{"formula": "TiN: the TiN(001) surface with 1 Cl and 2 O added, and 1 N removed, structure d2a8b9", "xc": "r2SCAN meta-GGA", "E − E_start [eV]": -6.57}
{"formula": "HfO2: monoclinic HfO2 with 3 O added, in charge state −2, structure 8d24aa", "xc": "PBEsol", "E − E_start [eV]": 0.13}
{"formula": "SiO2: α-quartz with 1 Ge and 3 O added, and 1 Si removed, structure af07ec", "xc": "r2SCAN meta-GGA", "E − E_start [eV]": -1.07}
{"formula": "Si: silicon with 2 Pt and 2 H added, structure 23f818", "xc": "PBEsol", "E − E_start [eV]": -1.05}